Calculated properties

PBEsol on r2SCAN geometries run on TiSi2 (Cmcm), solute Nb atoms, rich limits set by the pure elements or spontaneous vacancies, ignoring other compounds (remark: not checked against measurements) finished: Ti-rich equilibrium activation enthalpy of interstitial diffusion, with its most stable site as the zero of energy = 6.19 eV, Si-rich equilibrium activation enthalpy of interstitial diffusion, with its most stable site as the zero of energy = 7.99 eV
r2SCAN ΔSCF run on CdTe, As–As defect pair (As_Te–As_Te), charge +2, atom: As with 1 As at 2.45 Å and 3 Cd at 2.58 to 2.68 Å, part of the defect (remark: such values missed their lab check) finished: As 3d XPS chemical shift vs. As on the Te site (q = -1) = 1.57 eV, initial-state contribution to the As 3d core-level shift relative to substitutional As on the Te site in charge state -1 = 1.55 eV, final-state component of the As 3d CLS (vs. As_Te with q = -1) = 0.02 eV
PBE0-D3(BJ)/SMD//B3LYP-D4 run on Ge(SiH3)3-H + H2SO5 reaction (aqueous Ge-H oxidation, cluster model of SiGe), 3 further explicit waters, etchant at 1 mol/L, its parts already together, one-step oxidation (remark: this method missed its lab check; B3LYP-D4 and ωB97M-V disagree, so the saddle may be misplaced; ωB97M-V's barriers for Ge and SiGe are far above those from measured etch rates) finished: effective activation Gibbs energy at 25 °C (maximum rise above the lowest preceding minimum, reactants included) = 92.4 kJ mol⁻¹, log10 of the per-bond transition state theory rate in s⁻¹ at 25 °C with 1 M preformed etchant complex = -3.4
RPBE//r2SCAN+rVV10 run on I/Ru(0001) with 11.9 I atoms nm⁻² adsorbed on the originally clean surface, removal of one surface atom as RuI2(g), 0.76 nm² cell (remark: not checked against measurements; a rebuilt layer, which a real surface needn't reach; an upper bound) finished: energy required for removal at the least strongly held site found, any ligands being taken from the surface = 1.79 eV
r2SCAN ΔSCF on r2SCAN+rVV10 geometries run on bare Pd(111) surface, Si atom (bonded to 2 N and 2 C) of intact adsorbed SiMe2(NMe2)2, coverage 0.95 per nm² (remark: not checked against measurements) finished: core-level Si 2p3/2 binding-energy shift (relative to Si bonded to 2 N and 2 C in gaseous SiMe2(NMe2)2, after adding the adsorbate-free surface's work function) = 0.84 eV, initial-state part of the Si 2p3/2 shift (relative to Si bonded to 2 N and 2 C in gaseous SiMe2(NMe2)2, after adding the adsorbate-free surface's work function) = 2.74 eV, final-state (screening) part of the Si 2p3/2 shift (relative to Si bonded to 2 N and 2 C in gaseous SiMe2(NMe2)2, after adding the adsorbate-free surface's work function) = -1.90 eV
r2SCAN with semicore states run on amorphous In-Ga-Zn oxide (In:Ga:Zn = 5:1:3), In atom (bonded to 6 O at 2.14 to 2.25 Å), defect-free, quenched sample 6 (remark: such values missed their lab check, which had only other elements; a learned potential made the glass) finished: ¹¹⁵In NMR quadrupolar coupling parameter C_Q = 182 MHz
RPBE on rescaled r2SCAN geometries run on NbAs (I41md), freestanding 0.69-nm-thick (100)-oriented thin film, 4 atomic layers, with 2.4 F atoms/nm² adsorbed in an ordered layer on the top face, 300 K, current along [001] (remark: not checked against measurements; a slightly lower magnetic state may exist) finished: width-normalized ballistic conductance = 1.75 G₀/nm, G_ballistic/A = 0.193 ×10¹⁵ S/m², specific ballistic conductance (G/A) divided by its bulk value = 8.74, conductivity relative to bulk at the same constant relaxation time = 6.89
HSE06 run on F at an interstitial site in amorphous In-Ga-Zn oxide (In:Ga:Zn = 2:3:1 at. ratio), mean over 3 sites with 2 In around the defect's anion (remark: a learned potential made the glass; not checked against measurements; a lower hop is often missed; one hop doesn't show how mobile it is) finished: lowest single-jump migration energy of F (charge -1) = 1.23 eV
HSE06 run on AlN, Ti–O defect pair (Ti_Al–O_N), charge -1, spin 3/2, about C1 symmetry, nucleus: Ti with 3 N at 2.06 to 2.21 Å and 1 O at 2.16 Å, part of the defect and with the most spin finished: Voronoi atomic spin population ρ = 1.909 electrons, local s-channel spin population (PAW-sphere projection) = 0.023 electrons, atomic p spin population ρ_p (PAW sphere) = 0.040 electrons, integrated d spin density inside the atomic PAW sphere = 1.593 electrons
r2SCAN ΔSCF on r2SCAN+rVV10 geometries run on bare Pt(111), N atom (in C6H18N3Si; bonded to 2 C and Si) of reacted SiH(NMe2)3 (split into C6H18N3Si (on Pt) and H (on Pt)), coverage 0.94 per nm² (remark: its lab check passed, but had no case like this; other products may be lower; the hole is probably overscreened in this small cell) finished: N 1s binding energy (referenced to the Fermi level, calibrated to one measured line) = 398.40 eV
r²SCAN run on Al3Ru2 (I4/mmm), interstitial P (P_i) diffusion (remark: not checked against measurements) finished: activation energy for migration in the (001) plane neglecting zero-point energy = 1.24 eV, (001) in-plane migration barrier with zero-point correction = 1.22 eV
HSE06 run on H at an interstitial site in amorphous In-Sn-Zn oxide (In:Sn:Zn = 3:1:2 at. ratio), mean over 3 sites with 1 In + 1 Zn around the site (remark: a learned potential made the glass; not checked against measurements; in r2SCAN it would probably ionise first at some sites; a larger cell would probably lower r2SCAN's barrier at some sites) finished: lowest single-jump barrier, M–H → M′–H, charge -1 = 0.99 eV